First-principles data

Calculations on an O atom (bonded to 4 Zn at 1.93 to 2.08 Å) in amorphous gallium zinc oxide with an atomic Ga:Zn ratio of 1:2 (sample 1, generated by quenching, no defect introduced) with r2SCAN with semicore states (remark: such values missed their lab check; a learned potential made the glass; the sign means little, as η is near 1) yield a ¹⁷O quadrupolar coupling constant C_Q of 2.07 MHz.
With r2SCAN with semicore states, we obtain for an O atom (bonded to 1 In and 2 Ga at 1.82 to 2.10 Å) in a-InGaZnO (In:Ga:Zn = 2:3:1) (sample 2, generated by quenching, no defect introduced) (remark: such values missed their lab check; a learned potential made the glass) a ¹⁷O quadrupolar coupling constant C_Q of 4.97 MHz.